1. W-Mn-Al compound WMn4Al [F-43m]: MACE-MPA-0 (machine-learned potential) E_f -0.2 eV/atom
2. iron vanadium sulfide (FeV2S6) [C2/m]: MS-PBEl (remark: doubtful: it includes the strain energy of another functional's geometry) E_f -0.6 eV/atom
3. lanthanum indium germanide (La3In2Ge4) [C2/m]: PBEsol E_f -0.6 eV/atom
4. D022 NbPd3 [I4/mmm]: revTPSS (remark: doubtful: it includes the strain energy of another functional's geometry) E_f -0.5 eV/atom